First-principles data

We ran r2SCAN+rVV10 on monoclinic GeScTe3 (P2_1/m) and found that its plasma frequency ωp is 2.06 eV, its root-mean-square Fermi velocity is 3.07 ×10⁵ m/s, its ρ0 × λ is 37.8 ×10⁻¹⁶ Ω m², its minimum plasma frequency is 1.42 eV, its maximum plasma energy ħω_p is 2.67 eV and its ρλ product along the best axis is 24.8 ×10⁻¹⁶ Ω m².
We ran DFT-r2SCAN on tetragonal Ag2BiCa5 (I4/mcm) and found that its plasma frequency ωp is 2.10 eV, its root-mean-square Fermi velocity is 3.28 ×10⁵ m/s, its ρ0 × λ is 39.1 ×10⁻¹⁶ Ω m², its minimum plasma frequency is 2.07 eV, its maximum plasma energy ħω_p is 2.15 eV and its ρλ product along the best axis is 38.4 ×10⁻¹⁶ Ω m².
We ran DFT-r2SCAN on orthorhombic Pd8SiZn2 (Immm) and found that its plasma frequency ωp is 4.41 eV, its root-mean-square Fermi velocity is 6.21 ×10⁵ m/s, its ρ0 × λ is 16.6 ×10⁻¹⁶ Ω m², its minimum plasma frequency is 3.95 eV, its maximum plasma energy ħω_p is 4.76 eV and its ρλ product along the best axis is 14.9 ×10⁻¹⁶ Ω m².
When monoclinic AlBi2Pd8 (C2/m) is calculated with DFT-r2SCAN, the plasma frequency ωp is 4.13 eV, the root-mean-square Fermi velocity is 5.68 ×10⁵ m/s, the ρ0 × λ is 17.3 ×10⁻¹⁶ Ω m², the minimum plasma frequency is 3.94 eV, the maximum plasma energy ħω_p is 4.39 eV and the ρλ product along the best axis is 15.3 ×10⁻¹⁶ Ω m².
When tetragonal Mn2Pd9Sb (P4/mmm) is calculated with DFT-r2SCAN, the plasma frequency ωp is 3.69 eV, the root-mean-square Fermi velocity is 3.48 ×10⁵ m/s, the ρ0 × λ is 15.3 ×10⁻¹⁶ Ω m², the minimum plasma frequency is 3.56 eV, the maximum plasma energy ħω_p is 3.76 eV and the ρλ product along the best axis is 15.0 ×10⁻¹⁶ Ω m².
We ran DFT-r2SCAN on orthorhombic LaPd3Si (Imma) and found that its plasma frequency ωp is 3.16 eV, its root-mean-square Fermi velocity is 3.95 ×10⁵ m/s, its ρ0 × λ is 20.7 ×10⁻¹⁶ Ω m², its minimum plasma frequency is 2.72 eV, its maximum plasma energy ħω_p is 3.44 eV and its ρλ product along the best axis is 18.5 ×10⁻¹⁶ Ω m².
We ran DFT-r2SCAN on Sr2Au5Ga4 (Fmmm) and found that its plasma frequency ωp is 4.38 eV, its root-mean-square Fermi velocity is 6.44 ×10⁵ m/s, its ρ0 × λ is 17.8 ×10⁻¹⁶ Ω m², its minimum plasma frequency is 3.48 eV, its maximum plasma energy ħω_p is 5.35 eV and its ρλ product along the best axis is 13.1 ×10⁻¹⁶ Ω m².
We ran DFT-r2SCAN on tetragonal MgZr2 (I4/mmm) and found that its plasma frequency ωp is 3.50 eV, its root-mean-square Fermi velocity is 3.72 ×10⁵ m/s, its ρ0 × λ is 17.1 ×10⁻¹⁶ Ω m², its minimum plasma frequency is 2.87 eV, its maximum plasma energy ħω_p is 3.78 eV and its ρλ product along the best axis is 14.3 ×10⁻¹⁶ Ω m².
We ran r2SCAN+U on orthorhombic Cr2CuO8W (Cmmm) and found that its plasma frequency ωp is 0.74 eV, its root-mean-square Fermi velocity is 1.30 ×10⁵ m/s, its ρ0 × λ is 139 ×10⁻¹⁶ Ω m², its minimum plasma frequency is 0.47 eV, its maximum plasma energy ħω_p is 1.04 eV and its ρλ product along the best axis is 80.1 ×10⁻¹⁶ Ω m².
When tetragonal SbTa2Ti (P4_2/mmc) is calculated with DFT-r2SCAN, the plasma frequency ωp is 2.96 eV, the root-mean-square Fermi velocity is 2.41 ×10⁵ m/s, the ρ0 × λ is 15.3 ×10⁻¹⁶ Ω m², the minimum plasma frequency is 2.88 eV, the maximum plasma energy ħω_p is 3.11 eV and the ρλ product along the best axis is 14.7 ×10⁻¹⁶ Ω m².
When monoclinic BiSe5Y6 (C2/m) is calculated with r2SCAN+rVV10, the plasma frequency ωp is 3.70 eV, the root-mean-square Fermi velocity is 5.47 ×10⁵ m/s, the ρ0 × λ is 21.0 ×10⁻¹⁶ Ω m², the minimum plasma frequency is 3.26 eV, the maximum plasma energy ħω_p is 3.91 eV and the ρλ product along the best axis is 19.2 ×10⁻¹⁶ Ω m².
When orthorhombic Au2BaIn2 (Pnma) is calculated with DFT-r2SCAN, the plasma frequency ωp is 3.54 eV, the root-mean-square Fermi velocity is 4.73 ×10⁵ m/s, the ρ0 × λ is 20.2 ×10⁻¹⁶ Ω m², the minimum plasma frequency is 2.92 eV, the maximum plasma energy ħω_p is 4.36 eV and the ρλ product along the best axis is 13.6 ×10⁻¹⁶ Ω m².